Calculated properties

zinc-blende SiC, substitutional Nb impurity at the C site (NbC), charge +1, Nb relaxed off the site, no free-carrier scattering by PBEsol (partly with r²SCAN force constants) + T-matrix and Boltzmann transport (remark: the same calculation in r2SCAN missed its lab check on dopants that give free carriers; the defect's scattering is probably a little low; may not be converged in the phonon mesh; from a small supercell, whose images affect the defect strongly) → κL at room temperature with 1 × 10¹⁷ defects/cm³ 477 W/(m·K), lattice thermal conductivity κL (300 K, 1e18 defects/cm³) 441 W/(m·K), phonon contribution to the thermal conductivity at room temperature with 1 × 10¹⁹ defects per cm³ 319 W/(m·K), κph (T = 300 K, N_def = 1 × 10²⁰ cm⁻³) 147 W/(m·K)